First-principles data

At the r²SCAN shifted to the HSE06 gap level, orthorhombic ScSrRbF6 (No. 74) shows a refractive index at long wavelengths of 1.43, an electronic permittivity of 2.05, a refractive index at 589 nm of 1.44, a birefringence at long wavelengths of 0.032, a birefringence at 589 nm of 0.034 and a Abbe number of 89.
At the r²SCAN+rVV10 shifted to the HSE06 gap level, monoclinic BiCsP2S6 (No. 4) shows a refractive index at long wavelengths of 2.45, an electronic permittivity of 5.98, a refractive index at 589 nm of 2.61, a birefringence at long wavelengths of 0.059, a birefringence at 589 nm of 0.054 and a Abbe number of 11.
According to r²SCAN+rVV10 shifted to the HSE06 gap, MgPTe3 (C2/m) has a refractive index at long wavelengths of 2.95, an electronic permittivity of 8.68, a refractive index at 589 nm of 3.56, a birefringence at long wavelengths of 0.508, a birefringence at 589 nm of 0.783 and an onset of direct absorption at 1 per μm of 2.06 eV.
At the r²SCAN+rVV10 shifted to the HSE06 gap level, triclinic C8H10F3N3O4 (No. 1) shows a refractive index at long wavelengths of 1.59, an electronic permittivity of 2.53, a refractive index at 589 nm of 1.61, a birefringence at long wavelengths of 0.088, a birefringence at 589 nm of 0.094 and a Abbe number of 51.
At the r²SCAN shifted to the HSE06 gap level, rhombohedral ZnP2N4 (No. 148) shows a refractive index at long wavelengths of 2.03, an electronic permittivity of 4.13, a refractive index at 589 nm of 2.06, a birefringence at long wavelengths of 0.026, a birefringence at 589 nm of 0.027 and a Abbe number of 47.
According to r²SCAN+rVV10 shifted to the HSE06 gap, CuBr-IV has a refractive index at long wavelengths of 2.13, an electronic permittivity of 4.54, a refractive index at 589 nm of 2.22, a birefringence at long wavelengths of 0.010, a birefringence at 589 nm of 0.001 and an onset of direct absorption at 1 per μm of 2.56 eV. In experiments on CuBr (F-43m), the refractive index is 2.117 (at 589.3 nm) and the electronic permittivity is 4.4.
According to r²SCAN shifted to the HSE06 gap, cubic TaGaBa2O6 (No. 225) has a refractive index at long wavelengths of 2.06, an electronic permittivity of 4.26, a refractive index at 589 nm of 2.10, a Abbe number of 39, an onset of direct absorption at 1 per μm of 5.68 eV and a calculated onset above band gap of 0.15 eV.
At the r²SCAN+rVV10 shifted to the HSE06 gap level, monoclinic Ca3Sr2Sb4 (No. 14) shows a refractive index at long wavelengths of 3.28, an electronic permittivity of 10.8, a refractive index at 589 nm of 4.02, a birefringence at long wavelengths of 0.228, a birefringence at 589 nm of 0.704 and an onset of direct absorption at 1 per μm of 0.77 eV.
According to r²SCAN+rVV10 shifted to the HSE06 gap, rhombohedral Sn2AgLiBr6 (No. 146) has a refractive index at long wavelengths of 2.19, an electronic permittivity of 4.78, a refractive index at 589 nm of 2.31, a birefringence at long wavelengths of 0.036, a birefringence at 589 nm of 0.049 and a Abbe number of 12.
At the r²SCAN+rVV10 shifted to the HSE06 gap level, monoclinic C14H16N2O4 (No. 7) shows a refractive index at long wavelengths of 1.69, an electronic permittivity of 2.87, a refractive index at 589 nm of 1.73, a birefringence at long wavelengths of 0.284, a birefringence at 589 nm of 0.312 and a Abbe number of 30.
At the r²SCAN+U shifted to the HSE06 gap level, rhombohedral NiTi3Sn2P6O24 (No. 146) shows a refractive index at long wavelengths of 1.88, an electronic permittivity of 3.53, a refractive index at 589 nm of 1.94, a birefringence at long wavelengths of 0.029, a birefringence at 589 nm of 0.032 and a Abbe number of 21.
At the r²SCAN shifted to the HSE06 gap level, cubic CoRbCs2H6 (No. 225) shows a refractive index at long wavelengths of 1.78, an electronic permittivity of 3.17, a refractive index at 589 nm of 1.81, a Abbe number of 33, an onset of direct absorption at 1 per μm of 5.30 eV and a calculated onset above band gap of 1.07 eV.
At the r²SCAN shifted to the HSE06 gap level, orthorhombic PtPdS2 (No. 47) shows a refractive index at long wavelengths of 3.42, an electronic permittivity of 11.7, a refractive index at 589 nm of 4.02, a birefringence at long wavelengths of 0.810, a birefringence at 589 nm of 1.335 and an onset of direct absorption at 1 per μm of 1.29 eV.
According to r²SCAN shifted to the HSE06 gap, monoclinic K2ZnZr2F12·6H2O (No. 14) has a refractive index at long wavelengths of 1.45, an electronic permittivity of 2.11, a refractive index at 589 nm of 1.46, a birefringence at long wavelengths of 0.019, a birefringence at 589 nm of 0.020 and a Abbe number of 88.
At the r²SCAN+rVV10 shifted to the HSE06 gap level, monoclinic C13H18BrClO3 (No. 4) shows a refractive index at long wavelengths of 1.66, an electronic permittivity of 2.77, a refractive index at 589 nm of 1.69, a birefringence at long wavelengths of 0.089, a birefringence at 589 nm of 0.097 and a Abbe number of 46.
At the r²SCAN+U shifted to the HSE06 gap level, monoclinic CoLi2F5 (No. 15) shows a refractive index at long wavelengths of 1.53, an electronic permittivity of 2.35, a refractive index at 589 nm of 1.55, a birefringence at long wavelengths of 0.097, a birefringence at 589 nm of 0.109 and a Abbe number of 31.
At the r²SCAN+rVV10 shifted to the HSE06 gap level, monoclinic KRbTe5 (No. 8) shows a refractive index at long wavelengths of 3.65, an electronic permittivity of 13.4, a refractive index at 589 nm of 4.02, a birefringence at long wavelengths of 1.312, a birefringence at 589 nm of 3.037 and an onset of direct absorption at 1 per μm of 1.09 eV.
According to r²SCAN shifted to the HSE06 gap, tetragonal K3VO8 (No. 121) has a refractive index at long wavelengths of 1.75, an electronic permittivity of 3.08, a refractive index at 589 nm of 1.79, a birefringence at long wavelengths of 0.042, a birefringence at 589 nm of 0.034 and a Abbe number of 25.
According to r²SCAN shifted to the HSE06 gap, hexagonal CaSeO4 (No. 181) has a refractive index at long wavelengths of 1.62, an electronic permittivity of 2.63, a refractive index at 589 nm of 1.64, a birefringence at long wavelengths of 0.065, a birefringence at 589 nm of 0.069 and a Abbe number of 55.
According to r²SCAN shifted to the HSE06 gap with spin–orbit coupling, rhombohedral Tl4LiI5 (No. 166) has a refractive index at long wavelengths of 2.43, an electronic permittivity of 5.91, a refractive index at 589 nm of 2.70, a birefringence at long wavelengths of 0.128, a birefringence at 589 nm of 0.182 and an onset of direct absorption at 1 per μm of 2.43 eV.
At the r²SCAN+rVV10 shifted to the HSE06 gap level, orthorhombic V2O5 (No. 62) shows a refractive index at long wavelengths of 2.22, an electronic permittivity of 4.93, a refractive index at 589 nm of 2.31, a birefringence at long wavelengths of 0.117, a birefringence at 589 nm of 0.126 and a Abbe number of 17. When V2O5 (Pmmn) is measured, the refractive index is 2.42 and the electronic permittivity is 4.
According to r²SCAN+rVV10 shifted to the HSE06 gap, monoclinic Pb2Cs2S3 (No. 14) has a refractive index at long wavelengths of 2.38, an electronic permittivity of 5.68, a refractive index at 589 nm of 2.68, a birefringence at long wavelengths of 0.209, a birefringence at 589 nm of 0.354 and an onset of direct absorption at 1 per μm of 2.33 eV.
At the r²SCAN shifted to the HSE06 gap level, DyVO4 (I41/amd) shows a refractive index at long wavelengths of 2.03, an electronic permittivity of 4.13, a refractive index at 589 nm of 2.08, a birefringence at long wavelengths of 0.170, a birefringence at 589 nm of 0.185 and a Abbe number of 29.
At the r²SCAN+rVV10 shifted to the HSE06 gap level, C2H8I3NSn (Pna21) shows a refractive index at long wavelengths of 2.14, an electronic permittivity of 4.60, a refractive index at 589 nm of 2.29, a birefringence at long wavelengths of 0.101, a birefringence at 589 nm of 0.129 and a Abbe number of 10.